Calculated properties

MnW3B8 (Fmmm) by HISS (remark: not the ground state) => electronic density of states near the Fermi level (within about 0.4 eV) 0.270 states/eV per atom, electron spin polarization in an energy window around E_F 5.16 %, max. atomic spin moment m_s 4.119 μ_B
Mo3SSe4Te (Cm), -2.4% biaxial strain in the (100) plane by GFN1-xTB (tight binding) (remark: doubtful: it relaxed to a cell whose proportions differ from the given one's by over 8%) => calculated VBM–CBM gap 0.85 eV
BaSrAu2Sn (#5) by DFT (LDA) (remark: doubtful: it includes the strain energy of another functional's geometry) => mixing energy relative to Ba2Au2Sn and Sr2Au2Sn in the Immm structure 9.979 meV atom⁻¹
CaPdTe (#109) by DFT-PBEsol => cell volume per atom 24.4 Å^3/atom
Pb3Si5Ge8 (#160), lattice parameters set to Sn3Si5Ge8 values by DFT-HSE06 => calculated VBM–CBM gap 0.00 eV
InGaAl2N4 (R-3m), at 10 GPa by DD-RSH-CAM => calculated VBM–CBM gap 4.29 eV
FrPdO2 (#63) by DFT-r2SCAN => E_form -0.90 eV/atom
RbOsF6 (#166), lattice parameters set to CsOsF6 values by DFT-HSE06 => magnetic moment per atom 0.38 Bohr magnetons per atom
WTi (#131) by DFT (LDA) => electronic density of states near the Fermi level (within about 0.2 eV) 1.101 states/eV per atom
Tl3OI (#221) by N12 (remark: doubtful) => lowest optical-branch frequency at the BZ center (negative for an imaginary mode) -284.8 cm^-1
ordered Sc0.5Al0.5N (#59), ε = +3% along [100], all other strain components zero by DFT-HSE06 => calculated VBM–CBM gap 2.03 eV
Ta2CSeS (#8) by HSE06+D3(BJ) => cell volume per atom 15.5 Å^3/atom
3R-MoSe2 (#160) by DFT (LDA) => cell volume per atom 19.4 Å^3/atom
Pt2Ni2AgIrAl6 (#107) by HISS+SOC => cell volume per atom 13.5 Å^3/atom
RbAg2H3 (#71) by DD-PBE0 => calculated E_g^dir 2.440 eV
Sn3As2Se3S3 (#1) by PET-OMat-S (machine-learned potential) => transverse wave speed c_T in a polycrystalline solid 1.634 km/s, Debye temperature from elastic constants 180.5 K